## Al7BN8 [No. 8], Li_B center, ordered alloy
DFT-HSE06 results
remark: the host's gap may be too narrow
(0/4+) CTL above the VBM: 0.36 eV
(0/4+) CTL below the CBM: 4.68 eV
(-/0) CTL above the VBM: 0.66 eV
(-/0) CTL below the CBM: 4.38 eV
(2-/-) CTL above the VBM: 1.35 eV
(2-/-) CTL below the CBM: 3.69 eV

## Cu2Al3 [P-3m1], antisite disorder, long-range order parameter 0.00, where 1 is ordered and 0 random
r2SCAN on PBEsol geometries results
remark: the lattice partly rebuilt itself on relaxing; a cell changed shape, which a film might not allow; not fully relaxed
density of states at the Fermi level: 0.28 states/(eV atom)
energy per atom relative to the perfect crystal: 0.142 eV/atom

## I elimination from adsorbed SiH2I2 to adsorbed SiH2I on Si-terminated TaSi2(10-12) already carrying 6.5 I/nm², slab area 1.53 × 10⁻¹⁴ cm² per cell
r2SCAN+rVV10//rev-vdW-DF2 results
remark: the same calculation in rev-vdW-DF2 missed its lab check on clean surfaces' barriers; the barrier may be far too high, as the path may not begin at the reactant's lowest pose; the layer rearranges into a higher form than its reference, and a lower one may exist; the search may have missed a lower arrangement of the layer; it binds differently on the clean surface
change in apparent activation energy relative to the clean surface, both measured from the gas phase: 3.08 eV

## aqueous cleavage of the Si-O bond of Si(OH)3-OC2H5 (a cluster model of deposited SiO2) by water, associative route in pure H₂O, 3 explicit waters in addition to the reactants
PBE0-D3(BJ)/SMD//B3LYP-D4 results
remark: this method missed its lab check
activation free energy at 25 °C (largest rise from the reactants or any earlier minimum): 89.7 kJ mol⁻¹
log₁₀(k_TST/s⁻¹) per bond (pure H₂O, 25 °C): -2.9

## MoOCl4* → MoOCl3* + Cl* on I-precovered, Si-terminated Mo3Si(110) (5.2 I/nm²), slab area 1.35 × 10⁻¹⁴ cm² per cell
harmonic transition-state theory on RPBE//rev-vdW-DF2 results
remark: any barrier to entering the layer is left out; only an estimate, as no saddle converged; may be too fast, as any rise to the separated fragments isn't counted
log10 of the unblocked reaction probability per gas-surface encounter at 300 °C (no blocking by the layer): -4.4

## the gas-phase dissociative ionization e⁻ + Te(tBu)Cl → Te(tBu) + Cl⁺ + 2 e⁻
r2SCAN-D4//ωB97X-D3(BJ) results
remark: not checked against measurements
thermochemical onset at 0 K: 15.77 eV

## amorphous Ga-Zn oxide (Ga:Zn = 2:1), O atom (bonded to 1 Ga and 3 Zn; 2.86 Å from the defect) at interstitial H (charge -1; as H on metal; nearest metals Zn at 1.6 Å, Ga at 1.8 Å, Ga at 2.9 Å, Zn at 3.1 Å and Zn at 3.2 Å)
DFT-r2SCAN results
remark: not checked against measurements; a learned potential made the glass; usually not the lowest form at this charge; without the cell's charged background, about 0.2 eV higher per unit of positive charge; with the core hole its sign may differ
initial-state O 1s core-level binding energy shift relative to the O average in the defect-free film: 0.21 eV
initial-state O 1s core-level shift (CLS) from the same atom's binding energy in the pristine structure: 0.08 eV

## indium phosphide (InP), O_P–O_P complex, charge 0, C2v symmetry, local vibrational mode: the 5th highest of 5, shared by the defect's O and O, in a phonon gap
DFT-r2SCAN results
remark: its lab check passed, but had no case like this
change in harmonic vibrational wavenumber when oxygen-18 replaces both oxygen-16 atoms of the defect: -9.3 cm⁻¹

## amorphous In-Zn oxide (In:Zn = 1:1), Zn atom (bonded to 4 O; 3.41 Å from the defect) at an O vacancy (charge 0; the missing O was bonded to 1 In and 2 Zn; nearest metals Zn at 1.4 Å, Zn at 1.7 Å, In at 1.9 Å, Zn at 3.4 Å and Zn at 3.5 Å)
HSE06 on r2SCAN geometries results
remark: such values missed their lab check; a learned potential made the glass
⁶⁷Zn NMR quadrupolar coupling parameter C_Q: 24.9 MHz

## α-cristobalite SiO2(101) with 4.9 single silanols per nm², band of the symmetric C-H stretch of CH3 bonded to O (2 modes per cell) at the reacting site after the step O-Hf(OMe)3* → O-HfH(OMe)2* + H2C=O (earlier: Hf(OMe)4 monomer binds at O-H and loses OMe as MeOH), 1.6 nm² cell
DFT-PBEsol results
remark: another conformer than in r2SCAN+rVV10; the product may have lower forms
average length of the stretching bonds: 1.105 Å

## amorphous indium gallium zinc oxide with an atomic ratio of In:Ga:Zn = 5:1:6, Zn atom (bonded to 3 O; to 4 O without the defect; 3.60 Å from the defect) at interstitial H (charge -1; as a hydroxyl; nearest metals Zn at 2.3 Å, In at 2.5 Å, Ga at 2.8 Å, In at 3.0 Å and Zn at 3.2 Å)
DFT-r2SCAN results
remark: not checked against measurements; a learned potential made the glass; it may ionize in a larger cell; metals trap two of the electrons, and in HSE06 such forms are almost never as stable as charge +1; includes a lasting rearrangement of the glass; without the cell's charged background, about 0.2 eV higher per unit of positive charge; with the core hole its sign may differ
initial-state Zn 1s core-level binding energy shift relative to the Zn average in the defect-free film: 0.71 eV
initial-state Zn 1s core-level shift (CLS) from the same atom's binding energy in the pristine structure: 0.38 eV

## amorphous In-Ga-Zn oxide (In:Ga:Zn = 3:2:1), Zn atom (bonded to 5 O; 2.54 Å from the defect) at interstitial H (charge +1; as a hydroxyl; nearest metals Ga at 2.4 Å, Zn at 2.5 Å, Ga at 2.8 Å, Zn at 2.9 Å and Ga at 3.1 Å)
DFT-r2SCAN results
remark: such values missed their lab check; a learned potential made the glass
⁶⁷Zn NMR quadrupolar coupling parameter C_Q: -11.8 MHz
quadrupolar asymmetry: 0.70

## Ta2C [P-3m1], Fe migration by the vacancy mechanism, on Ta's site, paired with a vacancy of Ta
optB86b-vdW on r2SCAN geometries results
magnetic moment of Fe in the lowest-energy state: 1.94 μ_B

## TaTiN2 [No. 141], Sn_Ti center, ordered alloy
DFT-r2SCAN results
q_Bader(Sn): 2.16 e
magnetic moment on the Sn atom: 0 μ_B
relaxation volume: 8.1 Å3
shortest tin-nitrogen distance: 2.15 Å

## HfZrO4 [Pc], interstitial N, net spin 1 μB at charge +4 and 0 μB at charge +3, in a metastable form at charge +3
HISS + one-dimensional multiphonon theory with HSE06 coupling results
remark: one charge is never the lowest (negative U); an unsure charge correction; the host also self-traps holes; the repulsion is overstated; such values missed their lab check badly, and real capture can be far faster
hole capture cross section by direct multiphonon emission at 300 K for the defect in charge state +3: 7.8e-22 cm²

## hexagonal 2H-WSe2 (P63/mmc) with W sites 3.12% occupied by Re (5.0×10²⁰ dopants/cm³), layered bulk, q = 0 dopants in a periodic supercell, cell fixed at the host r2SCAN+rVV10 lattice, dopant site mm2, spin-orbit coupling not included
r2SCAN on r2SCAN+rVV10 geometries results
remark: not checked against measurements; another form is close in energy, and other methods may prefer it
supercell magnetic moment per dopant atom: 0.99 μ_B
spin magnetic moment at the Re site: 0.44 μ_B
magnetic moment on the atoms neighboring Re: 0.07 μ_B